Computed values

Interstitial B in YAl3N4 (space group Cm) (an ordered alloy) was studied in DD-RSH-CAM (remark: the guest may have taken a host atom's site), where its distance from the B atom to its nearest neighbour, N (charge +3) equals 1.59 Å. The Bᵢ defect in ordered Ga₀.₁₂₅Al₀.₈₇₅N (space group Cm, no. 8) (alloy with ordered site occupancies) was studied in HSE, where its distance from the B atom to its nearest neighbour, N (charge +3) equals 1.48 Å, its distance from the B atom to its nearest neighbour, N (charge +2) equals 1.58 Å, its distance from the B atom to its nearest neighbour, N (charge +1) equals 1.66 Å, its distance from the B atom to its nearest neighbour, N (charge 0) equals 1.33 Å and its distance from the B atom to its nearest neighbour, N (charge -1) equals 1.39 Å.